At the r2SCAN+U+rVV10 level, K3CoBr5 in I4/mcm shows a net magnetic moment of 0.00 μB per atom. According to r2SCAN, Nb5P3 in Pnma, #62 has an electrons per atom (filled shells, Nb 4d) of 4.4, a band centre from the Fermi level (filled shells, Nb 4d) of -3.02 eV, an electrons per atom (filled shells, P 3p) of 3.5 and a band centre from the Fermi level (filled shells, P 3p) of -4.94 eV.